Computed values

diffusion of the pair of substitutional Sb and a vacancy on Si sites along the (114)[1-10] symmetric tilt grain boundary in C11b WSi2 was studied in r2SCAN meta-GGA (remark: not checked against measurements), where its migration activation energy Ea,m parallel to [1-10] equals 2.98 eV, its migration activation energy Ea,m parallel to [22-1] equals 3.78 eV, its minimum migration barrier over directions, relative to the bulk value equals 1.92 eV and its migration barrier in the easiest direction minus the bulk's, plus the segregation energy equals -0.94 eV.

Within r²SCAN with HSE06 band edges, Pd on Ta's site in Ta3N5 (Cmcm) (on the 4c site with 6 N neighbours at a mean 2.08 Å, with chemical potentials relative to the elements of -0.16 eV for Pd and -1.68 eV for Ta) (remark: a lower state may be missing; an unsure finite-size correction; not checked against measurements) is found to have a defect formation energy of the -5 charge state for EF at the valence band edge of 14.74 eV.

Within rev-vdW-DF2, the band of the symmetric C-H stretch of CH3 bonded to Si (2 modes per cell) at the reacting site after the step SiMe3* → SiMe2* + Me* (earlier: SiMe3(NMe2) dissociates at its bond to NMe2) on bare Al(111) (1.1 nm² cell) (remark: such values missed their lab check in r2SCAN+rVV10; the product may have lower forms) is found to have an intensity-weighted ⟨ν̃_harm⟩ of 2905 cm^-1.

The S_{Si}–Zn_{Si} pair in c-Si (charge +1, spin 1/2, about Cs symmetry, nucleus: Si with 4 Si at 2.35 to 2.36 Å, 3.81 Å from the atom with the most spin, mean of 2 alike, the higher in isotropic coupling's size of 2 such) was studied in PBEsol on HSE06 geometries (remark: probably depends on the cell's size), where its spin density integrated over the atom's Voronoi cell equals 0.016 electrons.